Relaxed structures from a DFT study of these cases:
- a 2-atom W cluster on bare IrO2(110)
- a single W adatom on bare IrO2(110)
- a 3-atom W cluster on bare IrO2(110)
- a 4-atom W cluster on bare IrO2(110)
- a 5-atom W cluster on bare IrO2(110)
- a 6-atom W cluster on bare IrO2(110)

They can include metastable forms and reference structures, such as a clean host or a free molecule. Learned potentials proposed many of the starting structures, and made any amorphous part.

A slab (Ir36O72W4, net moment 1 μB), relaxed in r2SCAN+rVV10 with the first 36 atoms held:
112
Lattice="11.395 0 0 -4.3741 10.5221 0 0 0 27.2" pbc="T T F"
O 0 0 2
O 8.767 1.754 2
O 6.139 3.507 2
O 3.51 5.261 2
O 0.882 7.015 2
O -1.746 8.768 2
O 2.398 0.748 3.21
Ir 4.383 0.877 3.21
Ir 10.081 0.877 3.21
O 6.369 1.006 3.21
O -0.23 2.501 3.21
Ir 1.755 2.63 3.21
Ir 7.453 2.63 3.21
O 3.741 2.76 3.21
O 8.536 4.255 3.21
Ir -0.873 4.384 3.21
Ir 4.824 4.384 3.21
O 1.112 4.514 3.21
O 5.908 6.008 3.21
Ir 2.196 6.138 3.21
Ir 7.894 6.138 3.21
O -1.516 6.267 3.21
O 3.28 7.762 3.21
Ir -0.432 7.892 3.21
Ir 5.266 7.892 3.21
O 7.251 8.021 3.21
O 0.652 9.516 3.21
Ir -3.06 9.645 3.21
Ir 2.638 9.645 3.21
O 4.623 9.775 3.21
O 0 0 4.419
O 8.767 1.754 4.419
O 6.139 3.507 4.419
O 3.51 5.261 4.419
O 0.882 7.015 4.419
O -1.746 8.768 4.419
O 4.284 0.697 5.106
O 1.628 2.467 5.103
O -0.993 4.283 5.116
O 7.75 5.96 5.137
O 5.155 7.697 5.144
O 2.577 9.471 5.126
O 6.748 1.575 6.287
Ir 3.031 1.697 6.294
O 4.121 3.318 6.294
Ir 0.395 3.466 6.297
O 1.499 5.074 6.282
Ir 9.163 5.228 6.349
O -1.133 6.838 6.303
O 7.637 8.584 6.309
O 5.011 10.34 6.307
Ir 1.31 10.461 6.31
O 1.954 0.073 6.37
Ir 8.733 1.703 6.36
O -0.681 1.839 6.407
Ir 6.11 3.462 6.367
O 8.094 3.592 6.427
Ir 3.487 5.204 6.378
Ir 0.863 6.953 6.367
Ir 6.548 6.969 6.381
Ir -1.772 8.713 6.367
Ir 3.933 8.715 6.371
O 0.225 8.839 6.412
Ir 6.993 10.466 6.369
O 5.466 5.342 6.452
O 2.847 7.09 6.453
O 4.416 0.869 7.48
O 1.714 2.653 7.477
O -0.809 4.477 7.534
O 7.932 6.179 7.612
O 5.301 7.94 7.629
O 2.715 9.777 7.569
O 8.693 1.629 8.323
O 6.146 3.479 8.336
O 0.843 6.852 8.337
O -1.826 8.589 8.334
O 6.916 10.351 8.338
O 3.466 5.15 8.367
O 2.32 0.6 9.065
O 3.652 2.637 9.325
Ir 4.258 0.695 9.438
Ir -0.941 4.266 9.442
O 0.62 9.337 9.439
O -0.337 2.38 9.525
Ir 1.645 2.453 9.454
Ir 4.827 4.318 9.541
Ir 2.614 9.432 9.498
Ir -3.112 9.526 9.525
O 6.325 0.845 9.635
Ir 9.989 0.754 9.577
Ir 7.464 2.543 9.572
O 8.51 4.165 9.622
O 1.013 4.361 9.615
Ir 2.096 5.975 9.616
Ir 7.847 6.043 9.556
O -1.553 6.147 9.639
Ir -0.446 7.741 9.565
Ir 5.234 7.753 9.57
O 3.238 7.589 9.681
O 4.57 9.624 9.696
O 5.889 5.911 9.789
O 7.209 7.907 9.795
O 8.722 1.637 10.786
O 0.831 6.909 10.771
O 0.099 0.116 10.859
O -1.597 8.917 10.866
O 6.148 3.418 11.007
O 3.317 4.821 10.991
W 3.352 2.901 11.277
W 5.638 1.589 11.356
W 1.425 1.262 11.814
W -0.994 10.52 11.803

A slab (Ir36O72W4, net moment 1 μB), relaxed in r2SCAN+rVV10 with the first 36 atoms held:
112
Lattice="11.395 0 0 -4.3741 10.5221 0 0 0 27.2" pbc="T T F"
O 0 0 2
O 8.767 1.754 2
O 6.139 3.507 2
O 3.51 5.261 2
O 0.882 7.015 2
O -1.746 8.768 2
O 2.398 0.748 3.21
Ir 4.383 0.877 3.21
Ir 10.081 0.877 3.21
O 6.369 1.006 3.21
O -0.23 2.501 3.21
Ir 1.755 2.63 3.21
Ir 7.453 2.63 3.21
O 3.741 2.76 3.21
O 8.536 4.255 3.21
Ir -0.873 4.384 3.21
Ir 4.824 4.384 3.21
O 1.112 4.514 3.21
O 5.908 6.008 3.21
Ir 2.196 6.138 3.21
Ir 7.894 6.138 3.21
O -1.516 6.267 3.21
O 3.28 7.762 3.21
Ir -0.432 7.892 3.21
Ir 5.266 7.892 3.21
O 7.251 8.021 3.21
O 0.652 9.516 3.21
Ir -3.06 9.645 3.21
Ir 2.638 9.645 3.21
O 4.623 9.775 3.21
O 0 0 4.419
O 8.767 1.754 4.419
O 6.139 3.507 4.419
O 3.51 5.261 4.419
O 0.882 7.015 4.419
O -1.746 8.768 4.419
O 4.248 0.758 5.126
O 1.619 2.455 5.144
O -0.982 4.183 5.137
O 7.849 5.992 5.116
O 5.163 7.711 5.103
O 2.509 9.484 5.106
O 6.75 1.576 6.287
O 4.114 3.337 6.308
O 1.485 5.086 6.31
Ir 9.195 5.208 6.349
O -1.135 6.841 6.304
Ir 6.561 6.957 6.297
O 7.621 8.594 6.283
Ir 3.915 8.712 6.294
O 4.993 10.341 6.293
Ir 1.273 10.487 6.31
Ir 3.028 1.717 6.372
Ir 8.737 1.711 6.367
Ir 0.411 3.462 6.381
Ir 6.105 3.457 6.36
O 8.095 3.593 6.426
Ir 3.47 5.215 6.369
O 5.471 5.339 6.407
Ir 0.842 6.97 6.367
O 2.828 7.094 6.37
Ir -1.795 8.728 6.368
O 0.192 8.863 6.411
Ir 6.978 10.479 6.378
O 1.944 0.091 6.451
O -0.675 1.837 6.451
O 7.957 6.235 7.534
O 5.302 7.863 7.477
O 2.618 9.674 7.479
O 4.477 1.001 7.568
O 1.786 2.681 7.63
O -0.852 4.433 7.613
O 8.739 1.752 8.337
O 6.054 3.393 8.323
O 3.394 5.101 8.339
O 0.748 6.874 8.335
O -1.88 8.672 8.337
O 6.937 10.44 8.366
O 3.176 7.637 9.065
O 4.545 9.648 9.325
Ir 7.813 6.032 9.442
O 0.5 9.421 9.438
Ir 2.519 9.462 9.437
Ir 4.197 0.777 9.497
Ir 10.02 0.856 9.541
O 5.839 5.866 9.525
Ir 2.108 6.047 9.527
Ir 5.145 7.725 9.454
O 6.237 0.907 9.635
Ir 1.641 2.552 9.571
Ir 7.368 2.609 9.572
O 8.465 4.198 9.624
Ir -0.941 4.308 9.557
Ir 4.748 4.254 9.578
O -1.611 6.189 9.639
Ir -0.564 7.823 9.565
O 7.15 7.873 9.615
Ir -3.171 9.493 9.616
O 2.255 0.645 9.68
O 3.624 2.656 9.696
O -0.311 2.449 9.789
O 1.026 4.434 9.797
O 6.05 3.423 10.786
O -1.823 8.684 10.771
O 3.582 5.398 10.86
O 0.964 7.213 10.866
O 8.683 1.731 11.008
O 6.692 10.178 10.99
W 4.905 9.474 11.277
W 7.191 0.557 11.356
W 4.131 7.064 11.812
W 2.214 8.387 11.802

A slab (Ir36O72W4, net moment 0.7 μB), relaxed in r2SCAN+rVV10 with the first 36 atoms held:
112
Lattice="11.395 0 0 -4.3741 10.5221 0 0 0 27.2" pbc="T T F"
O 0 0 2
O 8.767 1.754 2
O 6.139 3.507 2
O 3.51 5.261 2
O 0.882 7.015 2
O -1.746 8.768 2
O 2.398 0.748 3.21
Ir 4.383 0.877 3.21
Ir 10.081 0.877 3.21
O 6.369 1.006 3.21
O -0.23 2.501 3.21
Ir 1.755 2.63 3.21
Ir 7.453 2.63 3.21
O 3.741 2.76 3.21
O 8.536 4.255 3.21
Ir -0.873 4.384 3.21
Ir 4.824 4.384 3.21
O 1.112 4.514 3.21
O 5.908 6.008 3.21
Ir 2.196 6.138 3.21
Ir 7.894 6.138 3.21
O -1.516 6.267 3.21
O 3.28 7.762 3.21
Ir -0.432 7.892 3.21
Ir 5.266 7.892 3.21
O 7.251 8.021 3.21
O 0.652 9.516 3.21
Ir -3.06 9.645 3.21
Ir 2.638 9.645 3.21
O 4.623 9.775 3.21
O 0 0 4.419
O 8.767 1.754 4.419
O 6.139 3.507 4.419
O 3.51 5.261 4.419
O 0.882 7.015 4.419
O -1.746 8.768 4.419
O 4.442 1.042 5.127
O 1.873 2.835 5.141
O -0.724 4.57 5.136
O 8.019 6.244 5.116
O 5.393 8.06 5.104
O 2.735 9.825 5.11
Ir 5.711 0.056 6.315
O 2.01 0.182 6.294
Ir 8.797 1.809 6.349
O -0.608 1.938 6.3
O 8.16 3.684 6.279
Ir -2.138 5.298 6.349
O 5.526 5.443 6.297
Ir 6.627 7.052 6.297
O 2.903 7.199 6.306
Ir 3.984 8.821 6.299
O 0.269 8.95 6.31
Ir 0.034 0.051 6.356
O 6.802 1.676 6.401
Ir 3.085 1.808 6.365
Ir 0.475 3.558 6.376
Ir 6.17 3.558 6.366
Ir 3.537 5.312 6.382
O -1.071 6.934 6.449
Ir 0.915 7.065 6.382
O 7.7 8.681 6.396
Ir -1.72 8.822 6.373
O 5.067 10.448 6.371
O 4.181 3.427 6.452
O 1.556 5.184 6.459
O 7.827 6.033 7.539
O 5.338 7.905 7.475
O 2.609 9.674 7.492
O 4.303 0.758 7.571
O 1.712 2.572 7.617
O -0.915 4.333 7.608
O 0.134 0.157 8.317
O 8.86 1.952 8.295
O 6.227 3.627 8.338
O 3.546 5.323 8.374
O 0.909 7.088 8.379
O -1.705 8.898 8.357
O 4.708 9.895 9.12
O 3.356 7.85 9.324
Ir 10.177 1.046 9.449
Ir 4.423 1.006 9.49
O 6.402 1.126 9.53
Ir -0.818 4.485 9.545
Ir 7.968 6.224 9.454
Ir 5.372 7.999 9.47
Ir 2.714 9.773 9.491
Ir 1.808 2.741 9.554
Ir 7.487 2.726 9.58
O 3.794 2.863 9.591
O 8.587 4.347 9.644
Ir 4.92 4.448 9.595
O 6 6.092 9.625
Ir 2.203 6.186 9.573
O -1.48 6.362 9.594
Ir -0.439 8 9.617
O 7.334 8.096 9.581
Ir -3.006 9.725 9.608
O 2.449 0.851 9.694
O -0.162 2.629 9.8
O 1.137 4.595 9.771
O 0.699 9.643 9.815
O 6.193 3.557 10.772
O -1.734 8.855 10.804
O 8.715 1.487 10.883
O 3.611 5.332 10.996
O 0.938 7.208 10.978
O 6.645 10.38 10.965
W 3.888 7.227 11.236
W 4.701 10.078 11.225
W 1.919 8.814 11.602
W 3.716 8.821 13.176

A slab (Ir36O72W4, net moment 0.9 μB), relaxed in r2SCAN+rVV10 with the first 36 atoms held:
112
Lattice="11.395 0 0 -4.3741 10.5221 0 0 0 27.2" pbc="T T F"
O 0 0 2
O 8.767 1.754 2
O 6.139 3.507 2
O 3.51 5.261 2
O 0.882 7.015 2
O -1.746 8.768 2
O 2.398 0.748 3.21
Ir 4.383 0.877 3.21
Ir 10.081 0.877 3.21
O 6.369 1.006 3.21
O -0.23 2.501 3.21
Ir 1.755 2.63 3.21
Ir 7.453 2.63 3.21
O 3.741 2.76 3.21
O 8.536 4.255 3.21
Ir -0.873 4.384 3.21
Ir 4.824 4.384 3.21
O 1.112 4.514 3.21
O 5.908 6.008 3.21
Ir 2.196 6.138 3.21
Ir 7.894 6.138 3.21
O -1.516 6.267 3.21
O 3.28 7.762 3.21
Ir -0.432 7.892 3.21
Ir 5.266 7.892 3.21
O 7.251 8.021 3.21
O 0.652 9.516 3.21
Ir -3.06 9.645 3.21
Ir 2.638 9.645 3.21
O 4.623 9.775 3.21
O 0 0 4.419
O 8.767 1.754 4.419
O 6.139 3.507 4.419
O 3.51 5.261 4.419
O 0.882 7.015 4.419
O -1.746 8.768 4.419
O 4.359 0.753 5.121
O 1.706 2.523 5.106
O -0.955 4.295 5.106
O 7.789 6.068 5.121
O 5.128 7.721 5.14
O 2.533 9.453 5.14
O 6.766 1.586 6.303
Ir 3.064 1.711 6.305
O -0.666 1.848 6.347
O 4.131 3.341 6.321
Ir 0.418 3.473 6.294
O 1.498 5.092 6.304
Ir 9.171 5.24 6.305
O -1.128 6.851 6.321
O 7.633 8.61 6.303
O 5.01 10.354 6.316
O 1.973 0.094 6.378
Ir 8.741 1.72 6.355
Ir 6.119 3.47 6.37
O 8.096 3.611 6.378
Ir 3.483 5.227 6.389
O 5.47 5.357 6.442
Ir 0.861 6.976 6.389
Ir 6.538 6.993 6.358
Ir -1.773 8.736 6.37
Ir 3.926 8.729 6.381
O 0.219 8.862 6.442
Ir 1.32 10.475 6.358
Ir 7 10.485 6.355
O 2.842 7.105 6.451
O 1.766 2.563 7.472
O -0.94 4.368 7.472
O 4.447 0.969 7.552
O 7.955 6.233 7.552
O 5.312 7.96 7.62
O 2.682 9.714 7.62
O 8.656 1.637 8.308
O 6.115 3.417 8.341
O -1.82 8.711 8.341
O 6.957 10.375 8.308
O 3.495 5.226 8.377
O 0.856 6.987 8.377
O 1.066 4.444 9.037
O -0.285 2.418 9.084
Ir 4.357 0.82 9.471
Ir 10.005 0.763 9.457
Ir 1.695 2.586 9.483
Ir -0.891 4.312 9.483
Ir 7.852 6.091 9.471
O 2.385 0.701 9.585
Ir 7.43 2.605 9.595
O 3.717 2.701 9.648
O 8.499 4.226 9.586
Ir 4.845 4.312 9.592
O 5.888 5.951 9.591
Ir 2.143 6.057 9.591
O -1.56 6.222 9.649
Ir 5.208 7.822 9.554
Ir -0.506 7.883 9.592
O 0.607 9.475 9.591
Ir -3.074 9.614 9.594
Ir 2.596 9.565 9.554
O 6.344 0.949 9.663
O 7.208 7.976 9.663
O 3.235 7.694 9.785
O 4.564 9.686 9.793
O 6.141 3.464 10.774
O -1.786 8.754 10.774
O 0.048 0.344 10.876
O 9.066 1.93 10.876
O 3.509 5.114 10.955
O 0.748 6.957 10.955
W -0.354 2.315 11.26
W 2.102 3.868 11.569
W 0.136 5.18 11.569
W 0.364 3.391 13.313

A slab (Ir36O72W4, net moment 2.9 μB), relaxed in r2SCAN+rVV10 with the first 36 atoms held:
112
Lattice="11.395 0 0 -4.3741 10.5221 0 0 0 27.2" pbc="T T F"
O 0 0 2
O 8.767 1.754 2
O 6.139 3.507 2
O 3.51 5.261 2
O 0.882 7.015 2
O -1.746 8.768 2
O 2.398 0.748 3.21
Ir 4.383 0.877 3.21
Ir 10.081 0.877 3.21
O 6.369 1.006 3.21
O -0.23 2.501 3.21
Ir 1.755 2.63 3.21
Ir 7.453 2.63 3.21
O 3.741 2.76 3.21
O 8.536 4.255 3.21
Ir -0.873 4.384 3.21
Ir 4.824 4.384 3.21
O 1.112 4.514 3.21
O 5.908 6.008 3.21
Ir 2.196 6.138 3.21
Ir 7.894 6.138 3.21
O -1.516 6.267 3.21
O 3.28 7.762 3.21
Ir -0.432 7.892 3.21
Ir 5.266 7.892 3.21
O 7.251 8.021 3.21
O 0.652 9.516 3.21
Ir -3.06 9.645 3.21
Ir 2.638 9.645 3.21
O 4.623 9.775 3.21
O 0 0 4.419
O 8.767 1.754 4.419
O 6.139 3.507 4.419
O 3.51 5.261 4.419
O 0.882 7.015 4.419
O -1.746 8.768 4.419
O 4.27 0.707 5.127
O 1.622 2.445 5.124
O -1.031 4.18 5.124
O 7.775 5.96 5.135
O 5.138 7.668 5.124
O 2.517 9.45 5.124
O 1.459 5.04 6.214
O -1.181 6.793 6.244
O 7.608 8.532 6.244
O 4.977 10.297 6.214
O 6.727 1.54 6.26
Ir 3.019 1.684 6.335
O 4.096 3.296 6.26
Ir 0.374 3.428 6.335
Ir 0.808 6.928 6.323
Ir 3.904 8.676 6.335
Ir 1.278 10.449 6.335
Ir 6.969 10.421 6.323
Ir 8.709 1.658 6.371
O -0.697 1.786 6.433
Ir 6.081 3.42 6.383
Ir 3.444 5.17 6.371
Ir 9.149 5.164 6.356
Ir 6.513 6.923 6.356
O 2.799 7.056 6.433
Ir -1.81 8.673 6.405
O 1.931 0.045 6.45
O 8.068 3.543 6.469
O 5.431 5.302 6.469
O 0.183 8.815 6.45
O 4.406 0.911 7.548
O 1.786 2.693 7.532
O 2.683 9.698 7.532
O -0.894 4.375 7.564
O 7.891 6.134 7.604
O 5.265 7.869 7.564
O 0.538 6.558 8.183
O 6.731 10.029 8.183
O 8.572 1.497 8.346
O 3.348 4.983 8.346
O 5.969 3.253 8.386
O -2.006 8.379 8.414
O -0.312 2.307 9.18
O 3.133 7.612 9.18
O 2.266 0.575 9.275
O 0.544 9.328 9.275
Ir 10.03 0.531 9.436
Ir 1.897 5.958 9.436
O 8.417 4.094 9.524
O 5.806 5.836 9.524
Ir 7.783 5.971 9.544
Ir 4.275 0.714 9.622
Ir 1.679 2.478 9.576
Ir 7.348 2.502 9.616
Ir 4.746 4.238 9.616
Ir -0.48 7.574 9.624
Ir -3.335 9.479 9.624
Ir 2.526 9.517 9.576
Ir -0.998 4.175 9.658
Ir 5.121 7.696 9.658
O 6.274 0.86 9.844
O 3.642 2.616 9.844
O 0.966 4.335 9.836
O 4.514 9.57 9.837
O -1.622 6.024 9.993
O 7.067 7.829 9.993
O 6.088 3.432 10.793
O 9.032 1.724 10.862
O 3.382 5.495 10.862
W -0.453 2.032 11.13
W 2.932 7.377 11.13
W 2.108 0.342 11.243
W 0.388 9.093 11.243
O -1.039 9.828 12.295
O 0.762 1.194 12.351
O 1.692 8.177 12.351

A slab (Ir36O72W4, net moment 0.1 μB), relaxed in RPBE with the first 36 atoms held:
112
Lattice="11.395 0 0 -4.3741 10.5221 0 0 0 27.2" pbc="T T F"
O 0 0 2
O 8.767 1.754 2
O 6.139 3.507 2
O 3.51 5.261 2
O 0.882 7.015 2
O -1.746 8.768 2
O 2.398 0.748 3.21
Ir 4.383 0.877 3.21
Ir 10.081 0.877 3.21
O 6.369 1.006 3.21
O -0.23 2.501 3.21
Ir 1.755 2.63 3.21
Ir 7.453 2.63 3.21
O 3.741 2.76 3.21
O 8.536 4.255 3.21
Ir -0.873 4.384 3.21
Ir 4.824 4.384 3.21
O 1.112 4.514 3.21
O 5.908 6.008 3.21
Ir 2.196 6.138 3.21
Ir 7.894 6.138 3.21
O -1.516 6.267 3.21
O 3.28 7.762 3.21
Ir -0.432 7.892 3.21
Ir 5.266 7.892 3.21
O 7.251 8.021 3.21
O 0.652 9.516 3.21
Ir -3.06 9.645 3.21
Ir 2.638 9.645 3.21
O 4.623 9.775 3.21
O 0 0 4.419
O 8.767 1.754 4.419
O 6.139 3.507 4.419
O 3.51 5.261 4.419
O 0.882 7.015 4.419
O -1.746 8.768 4.419
O 4.271 0.681 5.177
O 1.628 2.446 5.166
O -0.998 4.242 5.167
O 7.75 5.957 5.187
O 5.147 7.702 5.198
O 2.547 9.454 5.188
O 6.753 1.578 6.349
Ir 3.045 1.708 6.409
Ir 8.741 1.706 6.421
O 4.124 3.327 6.364
Ir 0.412 3.469 6.394
Ir 6.111 3.466 6.433
O 1.501 5.082 6.356
Ir 9.167 5.23 6.426
O -1.131 6.84 6.364
Ir 0.863 6.965 6.439
O 7.638 8.586 6.366
Ir -1.769 8.72 6.439
O 5.013 10.34 6.362
Ir 1.311 10.477 6.423
Ir 7 10.47 6.431
O 1.964 0.082 6.468
O -0.668 1.841 6.483
O 8.097 3.597 6.5
Ir 3.487 5.214 6.452
O 5.469 5.35 6.53
Ir 6.551 6.974 6.458
O 2.848 7.101 6.534
Ir 3.933 8.721 6.458
O 0.225 8.853 6.509
O 1.75 2.678 7.633
O 4.432 0.905 7.659
O -0.815 4.483 7.653
O 7.938 6.199 7.721
O 5.31 7.944 7.746
O 2.714 9.758 7.711
O 8.698 1.633 8.419
O 6.112 3.441 8.447
O 6.923 10.354 8.445
O 3.47 5.181 8.493
O 0.841 6.876 8.471
O -1.82 8.604 8.465
O 2.334 0.63 9.268
O -0.351 2.406 9.64
Ir -0.957 4.296 9.611
Ir 4.307 0.72 9.708
Ir 9.988 0.773 9.712
Ir 1.63 2.478 9.674
Ir 7.448 2.529 9.711
O 8.48 4.178 9.748
Ir 4.808 4.294 9.715
Ir 7.837 6.057 9.72
Ir 5.227 7.764 9.747
O 0.636 9.37 9.671
Ir -3.11 9.547 9.693
Ir 2.611 9.482 9.702
O 3.638 2.651 9.766
O 0.995 4.39 9.845
Ir 2.103 5.998 9.793
Ir -0.444 7.77 9.751
O 5.878 5.904 9.915
O -1.567 6.174 9.866
O 3.241 7.61 9.855
O 4.576 9.643 9.912
O 6.34 0.876 9.984
O 7.206 7.926 9.979
O 8.75 1.697 10.945
O 0.084 0.136 11.032
O 6.021 3.204 11.03
O 0.841 6.935 10.985
O -1.634 8.886 11.09
O 3.357 4.893 11.157
W 3.288 2.971 11.761
W 3.218 0.072 12.041
W 5.305 1.528 11.956
W 1.278 1.405 12.065

A slab (Ir36O72W4), relaxed in PBEsol with the first 36 atoms held:
112
Lattice="11.395 0 0 -4.3741 10.5221 0 0 0 27.2" pbc="T T F"
O 0 0 2
O 8.767 1.754 2
O 6.139 3.507 2
O 3.51 5.261 2
O 0.882 7.015 2
O -1.746 8.768 2
O 2.398 0.748 3.21
Ir 4.383 0.877 3.21
Ir 10.081 0.877 3.21
O 6.369 1.006 3.21
O -0.23 2.501 3.21
Ir 1.755 2.63 3.21
Ir 7.453 2.63 3.21
O 3.741 2.76 3.21
O 8.536 4.255 3.21
Ir -0.873 4.384 3.21
Ir 4.824 4.384 3.21
O 1.112 4.514 3.21
O 5.908 6.008 3.21
Ir 2.196 6.138 3.21
Ir 7.894 6.138 3.21
O -1.516 6.267 3.21
O 3.28 7.762 3.21
Ir -0.432 7.892 3.21
Ir 5.266 7.892 3.21
O 7.251 8.021 3.21
O 0.652 9.516 3.21
Ir -3.06 9.645 3.21
Ir 2.638 9.645 3.21
O 4.623 9.775 3.21
O 0 0 4.419
O 8.767 1.754 4.419
O 6.139 3.507 4.419
O 3.51 5.261 4.419
O 0.882 7.015 4.419
O -1.746 8.768 4.419
O 4.26 0.667 5.127
O 1.614 2.434 5.12
O -1.014 4.227 5.126
O 7.737 5.935 5.143
O 2.54 9.437 5.142
O 5.136 7.683 5.152
O 6.747 1.565 6.28
Ir 3.028 1.69 6.313
O 4.114 3.314 6.293
Ir 0.396 3.457 6.308
O 1.493 5.071 6.283
Ir 9.157 5.215 6.343
O -1.138 6.829 6.291
O 7.631 8.574 6.293
O 5.006 10.329 6.292
Ir 1.304 10.459 6.328
O 1.949 0.062 6.386
Ir 8.732 1.691 6.357
O -0.681 1.824 6.415
Ir 6.102 3.45 6.367
O 8.086 3.579 6.435
Ir 3.478 5.199 6.383
Ir 0.854 6.949 6.371
Ir 6.54 6.958 6.37
Ir -1.779 8.704 6.369
Ir 3.923 8.707 6.371
O 0.215 8.833 6.43
Ir 6.989 10.454 6.365
O 5.457 5.331 6.46
O 2.838 7.083 6.463
O 4.415 0.883 7.509
O 1.732 2.656 7.498
O -0.817 4.478 7.528
O 7.934 6.194 7.588
O 5.307 7.943 7.61
O 2.708 9.753 7.579
O 8.691 1.612 8.304
O 6.108 3.423 8.327
O 0.823 6.846 8.342
O -1.836 8.576 8.339
O 6.905 10.33 8.326
O 3.454 5.157 8.366
O 2.308 0.587 9.085
Ir -0.981 4.257 9.45
Ir 4.279 0.676 9.489
Ir 9.967 0.732 9.547
O -0.372 2.373 9.5
Ir 1.61 2.441 9.475
Ir 7.43 2.496 9.542
O 3.615 2.604 9.525
Ir 4.782 4.253 9.542
Ir 7.811 6.016 9.539
O 0.613 9.331 9.478
Ir 2.585 9.443 9.532
Ir -3.133 9.507 9.522
O 8.463 4.146 9.595
O 0.975 4.347 9.642
Ir 2.078 5.957 9.611
Ir -0.471 7.732 9.569
Ir 5.199 7.724 9.559
O 5.853 5.869 9.735
O -1.594 6.134 9.668
O 3.216 7.577 9.681
O 4.549 9.601 9.714
O 6.309 0.843 9.761
O 7.176 7.882 9.772
O 8.714 1.642 10.739
O 0.074 0.103 10.807
O 5.972 3.135 10.799
O 0.811 6.888 10.763
O -1.65 8.863 10.85
O 3.308 4.825 10.91
W 3.276 2.909 11.496
W 5.296 1.455 11.665
W 3.206 0.04 11.788
W 1.288 1.354 11.808

A slab (Ir36O72W4), relaxed in RPBE with the first 36 atoms held:
112
Lattice="11.395 0 0 -4.3741 10.5221 0 0 0 27.2" pbc="T T F"
O 0 0 2
O 8.767 1.754 2
O 6.139 3.507 2
O 3.51 5.261 2
O 0.882 7.015 2
O -1.746 8.768 2
O 2.398 0.748 3.21
Ir 4.383 0.877 3.21
Ir 10.081 0.877 3.21
O 6.369 1.006 3.21
O -0.23 2.501 3.21
Ir 1.755 2.63 3.21
Ir 7.453 2.63 3.21
O 3.741 2.76 3.21
O 8.536 4.255 3.21
Ir -0.873 4.384 3.21
Ir 4.824 4.384 3.21
O 1.112 4.514 3.21
O 5.908 6.008 3.21
Ir 2.196 6.138 3.21
Ir 7.894 6.138 3.21
O -1.516 6.267 3.21
O 3.28 7.762 3.21
Ir -0.432 7.892 3.21
Ir 5.266 7.892 3.21
O 7.251 8.021 3.21
O 0.652 9.516 3.21
Ir -3.06 9.645 3.21
Ir 2.638 9.645 3.21
O 4.623 9.775 3.21
O 0 0 4.419
O 8.767 1.754 4.419
O 6.139 3.507 4.419
O 3.51 5.261 4.419
O 0.882 7.015 4.419
O -1.746 8.768 4.419
O 4.469 1.074 5.182
O 1.872 2.829 5.198
O -0.73 4.566 5.192
O 8.038 6.283 5.168
O 5.406 8.083 5.16
O 2.755 9.853 5.168
O 8.159 3.687 6.348
Ir 0.031 0.049 6.423
Ir 5.711 0.051 6.407
O 2.012 0.183 6.362
Ir 8.796 1.805 6.416
O -0.608 1.937 6.364
Ir 6.167 3.556 6.433
Ir -2.14 5.297 6.435
O 5.526 5.443 6.363
Ir 6.622 7.05 6.386
O 2.9 7.198 6.372
Ir -1.722 8.818 6.439
Ir 3.978 8.815 6.391
O 0.269 8.949 6.375
O 6.802 1.672 6.487
Ir 3.084 1.807 6.452
O 4.177 3.424 6.534
Ir 0.472 3.553 6.464
O 1.552 5.178 6.536
Ir 3.533 5.309 6.453
O -1.073 6.929 6.529
Ir 0.912 7.061 6.452
O 7.695 8.679 6.479
O 5.064 10.442 6.452
O 5.323 7.88 7.61
O 2.597 9.659 7.631
O 4.307 0.771 7.697
O 1.719 2.592 7.746
O -0.9 4.346 7.737
O 7.842 6.051 7.665
O 0.125 0.152 8.436
O 8.859 1.94 8.414
O 6.215 3.622 8.47
O 3.529 5.307 8.508
O 0.897 7.065 8.514
O -1.705 8.887 8.493
O 4.693 9.882 9.264
O 3.338 7.832 9.52
Ir 10.162 1.026 9.622
Ir 7.956 6.211 9.634
Ir 4.407 0.993 9.671
O 6.387 1.113 9.726
Ir 1.79 2.727 9.746
Ir -0.83 4.466 9.737
Ir 5.357 7.989 9.654
Ir 2.698 9.759 9.689
Ir 7.477 2.713 9.754
O 3.779 2.85 9.807
Ir 4.908 4.435 9.78
O 5.994 6.077 9.842
Ir 2.191 6.17 9.754
O -1.49 6.346 9.806
Ir -0.45 7.985 9.808
O 7.325 8.085 9.785
Ir -3.013 9.715 9.78
O 2.436 0.842 9.911
O 8.578 4.332 9.856
O -0.177 2.61 10.015
O 1.123 4.578 9.99
O 0.674 9.634 10.024
O 6.187 3.541 10.985
O -1.752 8.843 11.021
O 8.713 1.488 11.105
O 3.607 5.308 11.241
O 0.913 7.193 11.227
O 6.629 10.376 11.226
W 4.696 10.06 11.448
W 3.883 7.216 11.477
W 1.911 8.808 11.852
W 3.743 8.814 13.443
